HISS predicts that rhombohedral CdHgS2 (space group R3m, rhombohedral) has a V/N of 25 Å³/atom. AM05 predicts that tetragonal AgAuSn (space group I4mm, tetragonal) has a DOS near EF (about ±0.2 eV) of 0.257 states/eV per atom, a ⟨vF⟩ of 11.05 10⁵ m/s and a relative energy vs. the F-43m polymorph of -72.52 meV per atom. hybrid DFT (HSE06) gives cubic MoTi2Al (space group Fm-3m, cubic) (lattice parameters set to MoMn2Al values) a calculated electronic band gap of 0.0 eV. r²SCAN+rVV10 predicts that orthorhombic NbNi2 (space group Immm, orthorhombic) (ε_biax = +3.6% in the (001) plane, all other strains zero) has a DOS near EF (about ±0.2 eV) of 0.724 states/eV per atom, a ⟨vF⟩ of 3.651 10⁵ m/s, a strain energy Es of 46.21 meV per atom and a mean in-plane normal stress in the tension-positive convention of 14.85 GPa.